{"compound": "RuH2(PF3)4* → RuH2(PF3)3* + PF3* on H-precovered, Al-terminated RuAl(100) (13.6 H/nm²)", "system": "1.61 nm² cell", "method": "harmonic transition-state theory on optB88-vdW//rev-vdW-DF2", "remark": "the same calculation in rev-vdW-DF2 missed its lab check on clean surfaces' barriers; any barrier to entering the layer is left out; only an estimate, as no saddle converged; may be too fast, as any rise to the separated fragments isn't counted", "log10(s_r) at 300 °C, with s_r the reactive sticking coefficient without blocking by the layer": 0.0}
{"compound": "the reaction Co(tmeda)Cl2* → Co(tmeda)Cl* + Cl* on Co/Si-terminated CoSi(100) precovered with 14.1 Si per nm²", "system": "1.56 nm² cell, tmeda: tetramethylethylenediamine", "method": "harmonic transition-state theory on optB88-vdW//rev-vdW-DF2", "remark": "the same calculation in rev-vdW-DF2 missed its lab check on clean surfaces' barriers; the surface itself rearranges; may be too fast, as any rise to the separated fragments isn't counted", "reactive sticking coefficient at 300 °C (log10)": 0.0}
{"compound": "the reaction CH3CH(CH3)OH* → CH3CH(CH2)OH* + H* on Ru(0001) precovered with 2.5 acac per nm²", "system": "1.59 nm² cell, acac: acetylacetonate", "method": "harmonic transition-state theory on RPBE//rev-vdW-DF2", "remark": "any barrier to entering the layer is left out; may be too fast, as any rise to the separated fragments isn't counted", "log10(s_r) at 300 °C, with s_r the reactive sticking coefficient without blocking by the layer": -15.4}
{"compound": "reaction Ni(CH2CHCH2)(Cp)* → Ni(CH2CCH2)(Cp)* + H* on Ni-terminated δ-Ni2Si(100) (axes b < a < c) precovered with 5.7 CH3 per nm²", "system": "1.05 nm² cell", "method": "harmonic transition-state theory on RPBE//rev-vdW-DF2", "remark": "the layer rearranges into a higher form than its reference, and a lower one may exist; any barrier to entering the layer is left out; may be too fast, as any rise to the separated fragments isn't counted", "log10(s_r) at 300 °C, with s_r the reactive sticking coefficient without blocking by the layer": -17.4}
{"compound": "dissociation of adsorbed H2O2 into adsorbed OOH and H on CH2CHCH2-precovered Rh(111) (3.0 CH2CHCH2 per nm²)", "system": "1.01 nm² cell", "method": "harmonic transition-state theory on optB88-vdW//rev-vdW-DF2", "remark": "the same calculation in rev-vdW-DF2 missed its lab check on clean surfaces' barriers; any barrier to entering the layer is left out; may be too fast, as any rise to the separated fragments isn't counted; a reactant or product has no intact minimum", "log10(s_r) at 300 °C, with s_r the reactive sticking coefficient without blocking by the layer": -0.9}
{"compound": "reaction Mo(CH2CHCH2)Cp(CO)2* → Mo(cyclo[CCHCHCHCH])(CH2CHCH2)(CO)2* + H* on Mo(321) precovered with 10.8 NH per nm²", "system": "1.67 nm² cell", "method": "harmonic transition-state theory on r2SCAN+rVV10//rev-vdW-DF2", "remark": "the same calculation in rev-vdW-DF2 missed its lab check on clean surfaces' barriers; the barrier may be far too high, as the top wasn't joined to the reactant; any barrier to entering the layer is left out; no saddle, as the path falls straight to the products; may be too fast, as any rise to the separated fragments isn't counted", "log10(s_r) at 300 °C, with s_r the reactive sticking coefficient without blocking by the layer": -3.4}
{"compound": "HCl(ads) → Cl(ads) + H(ads) on Ni/Si-terminated NiSi(111) with a preadsorbed Cl coverage of 6.9 nm⁻²", "system": "1.16 nm² cell", "method": "harmonic transition-state theory on RPBE//rev-vdW-DF2", "log10(s_r) at 300 °C, with s_r the reactive sticking coefficient without blocking by the layer": -11.0}
{"compound": "the reaction IrH(PF3)4* → Ir(PF3)4* + H* on Ir(111) precovered with 5.6 CO per nm²", "system": "1.61 nm² cell", "method": "harmonic transition-state theory on optB88-vdW//rev-vdW-DF2", "remark": "the same calculation in rev-vdW-DF2 missed its lab check on clean surfaces' barriers; the barrier may be too high, as the path starts above the reactants' lowest state; may be too fast, as any rise to the separated fragments isn't counted", "log10(s_r) at 300 °C, with s_r the reactive sticking coefficient without blocking by the layer": -9.1}
{"compound": "the reaction Co(tmeda)Cl2* → Co(CH3N(CH2)CH2CH2N(CH3)CH3)Cl2* + H* on Si-terminated CoSi2(111) precovered with 2.7 N(CH3)2 per nm²", "system": "1.49 nm² cell, tmeda: tetramethylethylenediamine", "method": "harmonic transition-state theory on rev-vdW-DF2", "remark": "this method missed its lab check on clean surfaces' barriers; may be too fast, as any rise to the separated fragments isn't counted; further bonds break past the saddle", "log10(s_r) at 300 °C, with s_r the reactive sticking coefficient without blocking by the layer": -7.8}
{"compound": "reaction SiH3N(CH3)2* → N(CH3)2* + SiH3* on Si-terminated PtSi(011) (axes b < a < c) precovered with 3.8 CH3 per nm²", "system": "1.58 nm² cell", "method": "harmonic transition-state theory on RPBE//rev-vdW-DF2", "remark": "any barrier to entering the layer is left out; may be too fast, as any rise to the separated fragments isn't counted", "log10(s_r) at 300 °C, with s_r the reactive sticking coefficient without blocking by the layer": -13.5}
{"compound": "IrF6* ⟶ IrF5* + F* on a 7.6 nm⁻² Si-precovered, Si-terminated IrSi(011) surface (b < a < c)", "system": "1.57 nm² cell", "method": "harmonic transition-state theory on r2SCAN+rVV10//rev-vdW-DF2", "remark": "the same calculation in rev-vdW-DF2 missed its lab check on clean surfaces' barriers; the surface itself rearranges; may be too fast, as any rise to the separated fragments isn't counted; further bonds break past the saddle", "reactive sticking coefficient at 300 °C (log10)": 0.0}
{"compound": "WOF4* dissociation to WOF3* + F* over F-precovered (14.5 nm⁻²), Si-terminated tetragonal WSi2(112)", "system": "1.24 nm² cell", "method": "harmonic transition-state theory on rev-vdW-DF2", "remark": "this method missed its lab check on clean surfaces' barriers; the layer has a lower arrangement that the search missed; the surface itself rearranges; the layer rearranges into a higher form than its reference, and a lower one may exist; may include a further rebuilding of the surface; may be too fast, as any rise to the separated fragments isn't counted", "log10(s_r) at 300 °C, with s_r the reactive sticking coefficient without blocking by the layer": -17.8}
{"compound": "Al(C2H5)3* → Al(C2H5)2* + C2H5* on I-precovered, Al-terminated Al3Ta(110) (5.0 I/nm²)", "system": "1.4 nm² cell", "method": "harmonic transition-state theory on optB88-vdW//rev-vdW-DF2", "remark": "the same calculation in rev-vdW-DF2 missed its lab check on clean surfaces' barriers; the saddle has no imaginary mode on a rigid slab; any barrier to entering the layer is left out; may be too fast, as any rise to the separated fragments isn't counted", "log10(s_r) at 300 °C, with s_r the reactive sticking coefficient without blocking by the layer": -0.7}
{"compound": "the reaction NbF5* → NbF4* + F* on Si-terminated NbSi2(10-12) precovered with 9.8 H per nm²", "system": "1.53 nm² cell", "method": "harmonic transition-state theory on optB88-vdW//rev-vdW-DF2", "remark": "the same calculation in rev-vdW-DF2 missed its lab check on clean surfaces' barriers; the layer rearranges into a higher form than its reference, and a lower one may exist; may be too fast, as any rise to the separated fragments isn't counted", "log10(s_r) at 300 °C, with s_r the reactive sticking coefficient without blocking by the layer": -3.4}
{"compound": "SiH2I2(ads) → SiHI2(ads) + H(ads) on Si-terminated tetragonal MoSi2(112), N(CH3)2-precovered at 4.0 nm⁻²", "system": "1.24 nm² cell", "method": "harmonic transition-state theory on RPBE//rev-vdW-DF2", "log10(s_r) at 300 °C, with s_r the reactive sticking coefficient without blocking by the layer": -24.6}
{"compound": "reaction Cu(hfac)(cod)* → Cu(hfac)* + cod* on Al-terminated θ-CuAl2(001) precovered with 15.9 Al per nm²", "system": "1.83 nm² cell, cod: 1,5-cyclooctadiene, hfac: hexafluoroacetylacetonate", "method": "harmonic transition-state theory on optB88-vdW//rev-vdW-DF2", "remark": "the same calculation in rev-vdW-DF2 missed its lab check on clean surfaces' barriers; the saddle has no imaginary mode on a rigid slab; the surface itself rearranges; may be too fast, as any rise to the separated fragments isn't counted", "reactive sticking coefficient at 300 °C (log10)": 0.0}
{"compound": "reaction SiHCl3* → SiCl3* + H* on Si-terminated MnP-type RhSi(011) (axes b < a < c) precovered with 3.8 CH2CHCH2 per nm²", "system": "1.58 nm² cell", "method": "harmonic transition-state theory on rev-vdW-DF2", "remark": "this method missed its lab check on clean surfaces' barriers; the layer has a lower arrangement that the search missed; the layer rearranges into a higher form than its reference, and a lower one may exist; any barrier to entering the layer is left out; may be too fast, as any rise to the separated fragments isn't counted; further bonds break past the saddle", "log10(s_r) at 300 °C, with s_r the reactive sticking coefficient without blocking by the layer": -4.6}
{"compound": "the reaction AlH(CH3)2* → Al(CH3)2* + H* on Al/Sc-terminated Al3Sc(111) precovered with 4.3 N(CH3)2 per nm²", "system": "1.16 nm² cell", "method": "harmonic transition-state theory on RPBE//rev-vdW-DF2", "remark": "any barrier to entering the layer is left out", "log10(s_r) at 300 °C, with s_r the reactive sticking coefficient without blocking by the layer": -6.6}
{"compound": "fragmentation of surface-bound Al(CH3)3 into surface-bound Al(CH3)2 and CH3 on RhAl(110) with Al/Rh termination and a pre-existing Rh adlayer of 15.8 atoms nm⁻²", "system": "1.01 nm² cell", "method": "harmonic transition-state theory on r2SCAN+rVV10//rev-vdW-DF2", "remark": "the same calculation in rev-vdW-DF2 missed its lab check on clean surfaces' barriers; only an estimate, as no saddle converged; further bonds break past the saddle", "reactive sticking coefficient at 300 °C (log10)": 0.0}